Simulation summary

According to PBEsol on r²SCAN geometries, a single interstitial Ru atom in a-Y2Si2O7 (charge: +2, configurational average over supercells) (remark: not checked against measurements; a learned potential made the glass) has an effective migration barrier over 10 Å, measured from the lowest site of 3.10 eV.

According to DD-PBE0 on r²SCAN geometries, an added zinc atom in sp²-hybridized amorphous BN (charge: 0, configurational average over supercells) (remark: not checked against measurements; the glass is a bond-switching model; charge or spin leaves the guest in some cells; an electronic state is unsure; may be too low, as a lower state was found) has an effective migration barrier over 10 Å, measured from the lowest site of 3.36 eV.

According to DD-PBE0 on r²SCAN geometries, an extra antimony atom in porous organosilicate glass (SiCOH) with a 2:3 methyl-to-Si ratio (charge: 0, configurational average over supercells) (remark: not checked against measurements; the glass is a bond-switching model; charge or spin leaves the guest in some cells; a saddle is unconfirmed) has an effective migration barrier over 10 Å, measured from the lowest site of 2.33 eV.

At the r²SCAN+rVV10 on r²SCAN geometries level, an extra Al atom in fluorosilicate glass (SiOF) with 7% F (charge: 0, configurational average over supercells) (remark: not checked against measurements; the glass is a bond-switching model; charge or spin leaves the guest in some cells) shows an effective migration barrier over 10 Å, measured from the lowest site of 2.68 eV.

According to HSE06 on r²SCAN geometries, an additional Ca atom in organosilicate glass (SiCOH) with a 25% fraction of CH2 bridging groups (charge: +2, configurational average over supercells) (remark: not checked against measurements; the glass is a bond-switching model) has an effective migration barrier over 10 Å, measured from the lowest site of 1.52 eV.

According to r²SCAN+rVV10 on r²SCAN geometries, an extra Na atom in amorphous SiOCN with 11% H (charge +1, mean over cells) (remark: not checked against measurements; the glass is a bond-switching model) has an effective migration barrier over 10 Å, measured from the lowest site of 0.89 eV.

According to r2SCAN meta-GGA, an extra Ir atom in amorphous SiO2 (charge 0, mean over cells) (remark: not checked against measurements; a learned potential made the glass) has an effective migration barrier over 10 Å, measured from the lowest site of 2.11 eV.

According to HSE06 on r²SCAN geometries, a-SiOₓ with x = 1.75 and one extra Li atom (charge: +1, configurational average over supercells) (remark: not checked against measurements; the glass is a bond-switching model) has an effective migration barrier over 10 Å, measured from the lowest site of 0.70 eV.

At the r²SCAN+rVV10 on r²SCAN geometries level, an extra Al atom in amorphous Al2SiO5 (charge +3, mean over cells) (remark: not checked against measurements; a learned potential made the glass; a lower path may be missing) shows an effective migration barrier over 10 Å, measured from the lowest site of 3.00 eV.

According to PBEsol on r²SCAN geometries, a single interstitial Sb atom in a-Si2N2O (charge: 0, configurational average over supercells) (remark: not checked against measurements; a learned potential made the glass; the guest binds to a flaw of the glass in some cells) has an effective migration barrier over 10 Å, measured from the lowest site of 3.53 eV.

According to HSE06 on r²SCAN geometries, an extra K atom in amorphous Al3O3N (charge +1, mean over cells) (remark: not checked against measurements; a learned potential made the glass; a lower path may be missing) has an effective migration barrier over 10 Å, measured from the lowest site of 3.68 eV.

According to r²SCAN+rVV10 on r²SCAN geometries, an extra Cu atom in phosphosilicate glass with one P to eight Si (charge 0, mean over cells) (remark: not checked against measurements; the glass is a bond-switching model) has an effective migration barrier over 10 Å, measured from the lowest site of 1.24 eV.